We ran RPBE//rev-vdW-DF2 on the O-transfer step from adsorbed MoOCl to the Mo(110) surface, MoOCl* → MoCl* + O* and found that its Ea from the adsorbed reactant is 0.47 eV. We ran rev-vdW-DF2 on the reaction RuO(EtCp)* → RuO* + (EtCp)* on Ru(0001) (remark: this method missed its lab check; DFT didn't follow the whole path) and found that its Ea from the adsorbed reactant is 1.12 eV.